Simulation summary

Within DFT-r2SCAN, Pd on Ba's site in rhombohedral BaTiO3 (R3m) is found to have a distance between Pd and its nearest neighbor O in the -1 charge state of 2.17 Å, a Δr(Pd) from the lattice site, q = -1 of 0.65 Å, a distance between Pd and its nearest neighbor O in the -2 charge state of 2.60 Å and a Δr(Pd) from the lattice site, q = -2 of 0.45 Å.